Calculated properties

According to HSE06//r²SCAN+rVV10, the reaction OH(surface) + 1/2 Cl2(g) → Cl(surface) + 1/2 O2(g) + 1/2 H2(g) on rearranged form of amorphous InGaZnO4 with OH, after replacing 3.4 OH per nm² by Cl (1.16 nm² cell) (remark: not checked against measurements; a rebuilt layer, which a real surface needn't reach; one patch of a glass that a learned potential made) has a mean reaction energy (from zero up to this coverage) of 0.94 eV.

According to r²SCAN+rVV10, the reaction HBr(g) → HBr(surface, split or whole) on initially bare m-HfO2(-111) after adsorption of 10.7 HBr/nm² (A = 1.31 nm² per surface cell) (remark: not checked against measurements; a rebuilt layer, which a real surface needn't reach) has a mean reaction energy (from zero up to this coverage) of -1.04 eV and a mean reaction energy (from 6.9 per nm² up to this coverage) of -0.25 eV.

According to RPBE//r²SCAN+rVV10, the reaction H(surface) + 1/2 Br2(g) → Br(surface) + 1/2 H2(g) on Si(110), with one H on each top Si atom, after replacing 4.8 H per nm² by Br (1.25 nm² cell) (remark: r2SCAN+rVV10 missed its lab check on metals) has a mean reaction energy (from zero up to this coverage) of -0.95 eV.

At the RPBE//r²SCAN+rVV10 level, the reaction HCl(g) → HCl(surface, split or whole) on initially bare monoclinic ZrO2(-111), after adsorbing 10.5 HCl per nm² (1.33 nm² cell) (remark: not checked against measurements; a rebuilt layer, which a real surface needn't reach) shows a mean reaction energy (from zero up to this coverage) of -0.38 eV and a mean reaction energy (from 6.8 per nm² up to this coverage) of 0.13 eV.

At the rev-vdW-DF2//r²SCAN+rVV10 level, the reaction 1/2 H2(g) → H(surface) on initially bare Cu(100), after adsorbing 3.9 H per nm² (1.01 nm² cell) (remark: r2SCAN+rVV10 missed its lab check) shows a mean reaction energy (from zero up to this coverage) of -0.10 eV and a mean reaction energy (from 1.0 per nm² up to this coverage) of -0.11 eV.

According to RPBE//r²SCAN+rVV10, the reaction HF(g) → HF(surface, split or whole) on initially clean rutile TiO2(110) with 2.6 adsorbed HF molecules per nm² (A = 1.15 nm² per surface cell) (remark: not checked against measurements; a rebuilt layer, which a real surface needn't reach; sensitive to the slab's thickness) has a mean reaction energy (from zero up to this coverage) of -0.95 eV and a mean reaction energy (from 1.7 per nm² up to this coverage) of -0.88 eV.

At the rev-vdW-DF2//r²SCAN+rVV10 level, the reaction HBr(g) → HBr(surface, split or whole) on HBr/wz-ZnO(10-10) adsorption system (8.9 molecules nm⁻², initially bare surface) (A = 1.34 nm² per surface cell) (remark: not checked against measurements; a rebuilt layer, which a real surface needn't reach) shows a mean reaction energy (from zero up to this coverage) of -1.71 eV and a mean reaction energy (from 6.0 per nm² up to this coverage) of -1.19 eV.

According to HSE06//r²SCAN+rVV10, the reaction H(surface) + 1/2 F2(g) → F(surface) + 1/2 H2(g) on 4H-SiC(0001), with one H on each top Si atom, after replacing 1.0 H per nm² by F (A = 0.98 nm² per surface cell) (remark: r2SCAN+rVV10 missed its lab check on metals; on the hexagonally stacked one of this polytype's two terraces) has a mean reaction energy (from zero up to this coverage) of -4.07 eV.

At the HSE06//r²SCAN+rVV10 level, the reaction O(surface) + 2 HF(g) → 2 F(surface) + H2O(g) on fluorine-modified α-quartz SiO2(0001), obtained from the bare siloxane-terminated surface by replacing 1.4 O/nm² with 2 F apiece (A = 1.44 nm² per surface cell) (remark: not checked against measurements) shows a mean reaction energy (from zero up to this coverage) of -1.66 eV and a mean reaction energy (from 0.7 per nm² up to this coverage) of -1.59 eV.

According to r²SCAN+rVV10, the reaction 1/2 F2(g) → F(surface) on aluminum (100) surface, bare before adsorption, with 6.3 × 10¹⁴ F atoms/cm² adsorbed (A = 1.27 nm² per surface cell) (remark: this method missed its lab check; a rebuilt layer, which a real surface needn't reach) has a mean reaction energy (from zero up to this coverage) of -4.76 eV and a mean reaction energy (from 3.1 per nm² up to this coverage) of -4.89 eV.

At the r²SCAN+rVV10 level, the reaction Br(g) → Br(surface) on originally adsorbate-free NiSi(010) (space group setting Pnma, shortest cell edge b) after an uptake of 10.6 Br atoms/nm² (A = 1.13 nm² per surface cell) (remark: not checked against measurements; a rebuilt layer, which a real surface needn't reach; the starting surface has a lower form) shows a mean reaction energy (from zero up to this coverage) of -2.81 eV.

According to rev-vdW-DF2//r²SCAN+rVV10, the reaction HF(g) → HF(surface, split or whole) on β-Si3N4(0001) with 6.0 × 10¹⁴ F/cm² and 6.0 × 10¹⁴ NH/cm², after taking up 4.0 × 10¹⁴ HF/cm² (A = 1.50 nm² per surface cell) (remark: not checked against measurements; a rebuilt layer, which a real surface needn't reach) has a mean reaction energy (from zero up to this coverage) of -0.83 eV and a mean reaction energy (from 2.7 per nm² up to this coverage) of -0.71 eV.